Q: What does r2SCAN ΔSCF give for an O atom (of a hydroxyl; neighbours Zn at 2.11 Å (which has 4 O), In at 2.28 Å (6 O), In at 2.37 Å (6 O); H at 0.975 Å; 0.97 Å from the defect) at interstitial H (charge +1; as a hydroxyl; nearest metals Zn at 2.5 Å, Zn at 2.5 Å, In at 2.8 Å, In at 2.8 Å and Ga at 2.9 Å) in reduced-density amorphous InGaZnO4 (ρ = 5.24 g cm⁻³) (remark: a learned potential made the glass; includes a lasting rearrangement of the glass; without the cell's charged background, about 0.2 eV higher per unit of positive charge)?
A: The EB(O 1s) − ⟨EB(O 1s, defect-free film)⟩ is 1.44 eV.

Q: What does PBEsol ΔSCF on HSE06 geometries give for an O atom (bonded to 2 Si at 1.61 to 1.64 Å with an angle of 152°; 2.1 Å from the defect's centre; 0.9 Å into the amorphous SiO2 from the interface) at an O vacancy (charge 0; 0.3 Å into the Si from the interface) in a stack of SiO2/Si(001) interface (remark: atoms' shifts narrowly missed their lab check; one small model of the interface)?
A: The O 1s core-level shift relative to the same atom in the defect-free structure is -0.12 eV, the initial-state part of the defect-induced O 1s BE shift (same atom, with vs. without the defect) is 0.05 eV and the final-state term of ΔEB(O 1s) relative to the same atom in the defect-free model is -0.17 eV.